At the r2SCAN+U+rVV10 level, Pb4Fe3ScO4(BO3)4 (P21/c) shows a mass density of 6.29 g/cc and an energy relative to the most stable decomposition products of 4 meV per atom.